DFT results

| compound | case | method | remark | energy of the transition state with respect to the infinitely separated reactants [eV] | reverse barrier height (from an intermediate state) [eV] |
|---|---|---|---|---|---|
| α-cristobalite SiO2(101) with 4.9 single silanols per nm² | etch step (*NH)(*O)2SiF + HF(g) + NH3(g) → (*NH)(*O)SiF2 + *OH + NH3(g) (HF breaking the Si-O back bond, with NH3 as the proton's relay; NH in place of one of the site's O neighbours), 1.63 nm² cell | HSE06-D3(BJ)//r²SCAN+rVV10 with a ωB97M-V cluster correction | r2SCAN+rVV10 missed its lab check on barriers; a barrierless path may exist; the saddle may be that of another motion | -0.26 | 0.16 |